{"compound": "Fr₂ThF₇", "space_group": "C2/c", "method": "r2SCAN", "E_form [eV per atom]": -3.43}